Computed values

ScHfRhPd in #216
functional: r2SCAN meta-GGA
interband ε$_{2}$ at 0.5 eV: 80
interband ε$_{2}$ at 0.75 eV: 25
interband ε$_{2}$ at 1 eV: 15
interband ε$_{2}$ at 1.25 eV: 11
interband ε$_{2}$ at 1.5 eV: 9.2
interband ε$_{2}$ at 2 eV: 7.1

LaNiIrSnP in #129
functional: r2SCAN meta-GGA
interband ε$_{2}$ at 0.5 eV: 23
interband ε$_{2}$ at 0.75 eV: 35
interband ε$_{2}$ at 1 eV: 35
interband ε$_{2}$ at 1.25 eV: 22
interband ε$_{2}$ at 1.5 eV: 23
interband ε$_{2}$ at 2 eV: 15

Ca$_{2}$CuAu$_{4}$Si$_{3}$ in #115
functional: r2SCAN meta-GGA
interband ε$_{2}$ at 3 eV: 11
interband ε$_{2}$ at 5 eV: 5.8

Ti$_{3}$Nb$_{3}$Pt$_{2}$ in #155
functional: r2SCAN meta-GGA
interband ε$_{2}$ at 3 eV: 13
interband ε$_{2}$ at 5 eV: 13